First-principles data

Formula; Symmetry; System; Theory; Remark; Isotropic ²⁷Al hyperfine coupling a [MHz]; Axial ²⁷Al hyperfine coupling b (A∥ = a + 2b) [MHz]
2H-AlN; -; complex of substitutional scandium on the aluminum site and substitutional silicon on the aluminum site, charge 0, spin 1/2, about C1 symmetry, nucleus: Al with 4 N at 1.90 to 1.94 Å, 2.94 Å from the atom with the most spin; DD-PBE0 on HSE06 geometries; the isotropic part lacks core polarization; 36.1; 11.4
α-Al₂O₃; No. 167; complex of substitutional hafnium on the aluminum site and substitutional hafnium on the aluminum site, charge 0, spin 1, about Ci symmetry, nucleus: Al with 6 O at 1.84 to 1.99 Å, 3.27 Å from the atom with the most spin, mean of 2 alike; DD-PBE0 on HSE06 geometries; "the ground state is unsure; the isotropic part lacks core polarization"; 12.3; 0.48